Computed values

1. Mo3TiV2C6 (P3m1): DFT-r2SCAN formation energy -0.3 eV/atom
2. Hf4CN2 (I-4m2): HSEsol calculated bandgap energy 0.0 eV
3. TiAlC2 (P4/mmm): DFT-HSE06 (remark: without LO-TO splitting) maximum zone-center phonon frequency (no LO-TO splitting) 611 1/cm
4. B20 CoSi (P213), +3% uniaxial strain along [111]: DFT-PBEsol frequency of the lowest Γ-point optical mode (negative values denote imaginary frequencies) 189.5 1/cm
5. BaCrNiAs2 (I-4m2): r2SCAN+rVV10 (remark: doubtful) mean atomic volume 21 A^3/atom
6. K2HfCl4Br2 (I4/m), on the lattice of Rb2HfCl4Br2: DD-RSH-CAM calculated minimum direct band gap 6.997 eV
7. RuIrGeSi (P4mm): DFT-PBEsol formation energy -0.4 eV/atom
8. Pd2Cd5Cu (Cmmm), on the lattice of Pd2Cd5Au: DFT-HSE06 mean density of states in a window of roughly ±0.2 eV centred on EF 0.285 states/eV per atom
9. Nb4RuAlC2 (P-6m2): DFT-PBEsol elastic stiffness c33 374.8 GPa, elastic stiffness c44 101.7 GPa, Poisson's ratio from the Hill-averaged bulk and shear moduli 0.288, polycrystalline longitudinal sound velocity 6.813 km s⁻¹, polycrystalline shear wave velocity 3.718 km s⁻¹, θD from elastic constants 513.0 K
10. BeAg2TiS4 (I-42m), -3% uniaxial strain along [100], other dimensions held: TPSSh calculated bandgap energy 1.7 eV
11. Zr2ZnSi2 (C2/c): DFT-r2SCAN density 6.022 g/cc, mean NN distance 2.573 Å, a 9.235 Å, cell parameter along the b axis 5.239 Å, lattice constant c 7.156 Å, β angle of the conventional unit cell 104.4 °
12. HgMg3S4 (R3m): DFT-HSE06 calculated minimum direct band gap 2.243 eV
13. HgPb3STe3 (R3m): HISS mean atomic volume 40 A^3/atom
14. Cu2ZnGeS3Te (Cm): DFT-PBEsol formation energy -0.4 eV/atom
15. HfZrTi2N4 (Pmm2): DFT-r2SCAN mean density of states in a window of roughly ±0.2 eV centred on EF 0.281 states/eV per atom
16. Hf3ZrTa4N4 (I4mm): BEEF-vdW calculated bandgap energy 0.0 eV
17. TiSiC2 (R3m), +1% uniaxial strain along [0001]: PET-OMat-S (machine-learned potential) mean atomic volume 12 A^3/atom
18. TiPtCoAl (F-43m): DFT-r2SCAN (remark: not the ground state) mean density of states in a window of roughly ±0.2 eV centred on EF 0.205 states/eV per atom, avg. Fermi velocity vF 2.965 10⁵ m/s, spin polarization around the Fermi energy 84.50 %, largest local magnetic moment (spin contribution) 1.698 μB
19. Al4HfTiO10 (Amm2): DFT-PBEsol formation energy -3.2 eV/atom
20. Ta2V2GeSi (P4mm): PET-MAD-S 1.6 (machine-learned potential) mean atomic volume 15 A^3/atom
21. Ca2PtO4 (Cmmm): DFT-PBEsol mean atomic volume 14 A^3/atom
22. Al3GaN2AsP (Cm): HISS mean atomic volume 15 A^3/atom
23. CaY2InO (P4/mmm): rSCAN mean atomic volume 22 A^3/atom
24. MgTlAs (P4/nmm): DFT (LDA) formation energy -0.3 eV/atom
25. Fr2NaGaCl5F (I4mm), +5.4% shear strain between [110] and [001]: DFT-r2SCAN (remark: doubtful: two programs disagree under PBEsol) d_min(Na–first shell) 2.380 Å, longest center-to-vertex distance in the Na coordination polyhedron 2.380 Å
26. TaNi (P4/nmm), -0.75% biaxial strain in the (001) plane: DFT-PBEsol mean atomic volume 14 A^3/atom
27. BaLa2Se3 (P-3m1): MACE-MPA-0 (machine-learned potential) (remark: without LO-TO splitting) maximum zone-center phonon frequency (no LO-TO splitting) 161 1/cm
28. Ca4N2ClI (P-6m2), at 2 GPa: DFT-r2SCAN (remark: without LO-TO splitting) maximum zone-center phonon frequency (no LO-TO splitting) 507 1/cm
29. Nb3MoRu2 (Cmmm): DFT-PBEsol mean atomic volume 16 A^3/atom
30. ZrVSn (P4/nmm): PET-OMAD-S (machine-learned potential) elastic stiffness c11 109.3 GPa, elastic stiffness c12 168.9 GPa, elastic stiffness c13 98.64 GPa, elastic stiffness c33 205.4 GPa, elastic stiffness c44 54.71 GPa
31. Ba4SbI5 (C2/m): DFT-PBEsol long-wavelength refractive index n∞ averaged over polarisation directions 2.133
32. Pt6SiGe3 (C2/m): DFT-PBEsol mean atomic volume 16 A^3/atom